Simulation summary

gas-phase ion-pair formation e⁻ + ZnEt(OMe) → Zn(OMe)⁻ + C2H5⁺ + e⁻ by CCSD(T)//ωB97X-D3(BJ) (remark: not checked against measurements) => thermodynamic threshold (T = 0 K) 9.48 eV